First-principles data

Task: estimate the LDA result for substitutional Co on the Cr site (CoCr) in Cr1 Mo3 (Pm3̄n) (1 in 8).
Answer: average DOS within approximately ±0.4 eV of the Fermi level 0.824 states/eV per atom

Task: estimate the HSE06+D3(BJ) result for Pt2 S3 (C2/m).
Answer: average DOS within approximately ±0.4 eV of the Fermi level 0.171 states/eV per atom

Q: What does r²SCAN+rVV10 give for substitutional Au on the Ni site (AuNi) (next to 3 Fe and 9 Ni) in Co3 Fe1 Ni8 (P3̄1m) (1 in 24)?
A: The average DOS within approximately ±0.4 eV of the Fermi level is 0.929 states/eV per atom, the near-EF spin polarization is -67.50 % and the highest spin moment of any atom is 3.098 μB.

Task: estimate the HSE06 result for substitutional La on the Y site (LaY) in Mg1 Ni9 Y2 (C2/m) (1 in 6).
Answer: average DOS within approximately ±0.4 eV of the Fermi level 0.275 states/eV per atom, near-EF spin polarization 31.99 %, net magnetic moment of the simulation cell (spin only) 15.98 μB and highest spin moment of any atom 0.950 μB

Task: estimate the r²SCAN+D3(BJ) result for substitutional Bi on the Ti site (BiTi) (site 2 of 2) in Se8 Sn1 Ta1 Ti2 (P3m1) (16.7% Bi).
Answer: average DOS within approximately ±0.4 eV of the Fermi level 0.313 states/eV per atom

Task: estimate the SCAN+rVV10 result for In5 Pd11 (P2/m).
Answer: average DOS within approximately ±0.4 eV of the Fermi level 0.382 states/eV per atom

Q: What does r2SCAN give for a neutral Rh-on-Al antisite (next to 5 Al) in BaRhAl6 (P4/mmm) (32-atom cell)?
A: The average DOS within approximately ±0.4 eV of the Fermi level is 0.426 states/eV per atom.

Task: estimate the PBEsol result for Ag1 Au1 In1 (I4mm).
Answer: average DOS within approximately ±0.4 eV of the Fermi level 0.280 states/eV per atom, elastic tensor component C11 109.0 GPa, elastic tensor component C12 89.85 GPa, elastic tensor component C13 104.0 GPa, elastic tensor component C33 101.6 GPa and elastic tensor component C44 29.00 GPa